Rb<sub>2</sub>TeBr<sub>4</sub>I<sub>2</sub>(101) slab in I4/m, #87, 19.1 Å thick film by r²SCAN => γ<sub>surf</sub> 0.1 J/m^2
4H-Ag in P63/mmc, (10-11) surface, 9.0 Å film by HSE06 (remark: doubtful: it includes the strain energy of another functional's geometry) => γ<sub>surf</sub> 0.8 J/m^2; vs measured: Ag (Fm-3m): mean surface energy = 1.14 J/m² (crystal-vapor)
AgAl(001) slab in Pmmn, #59, 9.4 Å thick film by r²SCAN => γ<sub>surf</sub> 1.4 J/m^2
Au<sub>3</sub>Ag<sub>8</sub>(100) slab in C2/m, #12, 8.7 Å thick film by HSE06 (remark: doubtful: it includes the strain energy of another functional's geometry) => γ<sub>surf</sub> 0.9 J/m^2
Ba<sub>5</sub>Mg<sub>4</sub>In<sub>4</sub>(101) slab in C2/m, #12, 14.1 Å thick film by HSE06 (remark: doubtful: it includes the strain energy of another functional's geometry) => γ<sub>surf</sub> 0.5 J/m^2
TiSe(110) slab in Pnma, #62, 6.0 Å thick film by r²SCAN => γ<sub>surf</sub> 1.1 J/m^2
Cd<sub>2</sub>SiO<sub>4</sub>(001) slab in Fddd, #70, 11.8 Å thick film by MS-B86bl (remark: doubtful: it includes the strain energy of another functional's geometry) => γ<sub>surf</sub> 0.7 J/m^2
Ag<sub>2</sub>TeI<sub>4</sub>(100) slab in I4/m, #87, 12.0 Å thick film by SCAN+rVV10 (remark: doubtful: it includes the strain energy of another functional's geometry) => γ<sub>surf</sub> 0.3 J/m^2
BaNiSi in P4/nmm, (100) surface, 12.0 Å film by PBEsol => γ<sub>surf</sub> 0.8 J/m^2
SrPdP(11-20) slab in P6<sub>3</sub>/mmc, #194, 6.1 Å thick film by PBEsol => γ<sub>surf</sub> 1.2 J/m^2
Zr<sub>4</sub>CoNi(100) slab in I422, #97, 9.5 Å thick film by SevenNet-0 (machine-learned potential) => γ<sub>surf</sub> 2.0 J/m^2
BeCdSe<sub>2</sub>(010) slab in Pmc2<sub>1</sub>, #26, 13.9 Å thick film by r²SCAN => γ<sub>surf</sub> 0.4 J/m^2
KNaLaNbO<sub>5</sub>(100) slab in P4/nmm, #129, 11.5 Å thick film by HSE12s (remark: doubtful: it includes the strain energy of another functional's geometry) => γ<sub>surf</sub> 0.8 J/m^2
Ti<sub>3</sub>TaC<sub>2</sub>N<sub>2</sub>(11-20) slab in R-3m, #166, 4.6 Å thick film by r²SCAN => γ<sub>surf</sub> 3.5 J/m^2
Tl2WBr6 in I4/m, (101) surface, 5.9 Å film by PET-OMAD-S (machine-learned potential) => γ<sub>surf</sub> 0.1 J/m^2
GdCuOSe(100) slab in P4/nmm, #129, 5.8 Å thick film by r²SCAN (remark: doubtful: it includes the strain energy of another functional's geometry) => γ<sub>surf</sub> 1.0 J/m^2
FeRh2Ge in I4/mmm, (100) surface, 7.9 Å film by r²SCAN => γ<sub>surf</sub> 1.9 J/m^2
Pt<sub>3</sub>AgCu<sub>8</sub>(001) slab in C2/m, #12, 6.4 Å thick film by r²SCAN (remark: doubtful: the cells may differ in a second way, such as a distortion that only some of them made, so their differences needn't come from the stated change) => γ<sub>surf</sub> 1.7 J/m^2
WMn<sub>2</sub>Si(110) slab in Fm-3m, #225, 10.1 Å thick film by PET-OMat-S (machine-learned potential) => γ<sub>surf</sub> 2.6 J/m^2
TaNb<sub>3</sub>C<sub>2</sub>(100) slab in Pmn2<sub>1</sub>, #31, 9.2 Å thick film by HSE06 (remark: doubtful: it includes the strain energy of another functional's geometry) => γ<sub>surf</sub> 3.5 J/m^2
PbPo in Fm-3m, (001) surface, 16.4 Å film by PBEsol => γ<sub>surf</sub> 0.2 J/m^2
CuInSn<sub>2</sub>(110) slab in P4/mmm, #123, 6.8 Å thick film by HSEsol (remark: doubtful: it includes the strain energy of another functional's geometry) => γ<sub>surf</sub> 0.4 J/m^2
Ga<sub>3</sub>Al<sub>2</sub>P<sub>4</sub>Sb(010) slab in Cm, #8, 3.9 Å thick film by PBEsol => γ<sub>surf</sub> 0.7 J/m^2
Au4InSn2 in Pbam, (010) surface, 15.6 Å film by LDA (remark: doubtful: it includes the strain energy of another functional's geometry) => γ<sub>surf</sub> 0.8 J/m^2